Formula  Space group  Method  Remark  Result
AgIn2AlO5  P-6m2  HSE  -  calculated E_g (direct) 3.36 eV; calculated band gap including spin-orbit coupling 2.35 eV
Er2HfS5  C2/m  HSE  4f levels left out  calculated E_g (direct) 2.24 eV